Calculated properties

formula & space group & case & functional & surface energy [J/m2] \\
\hline
MoSiC2(11-20) & P6_3mc & 6.1 Å slab & MACE-MPA-0 (machine-learned potential) & 2.1 \\
BaSrRuO4 (barium strontium ruthenium oxide) & I4mm & (100) surface, 3.9 Å slab & PBEsol & 0.8 \\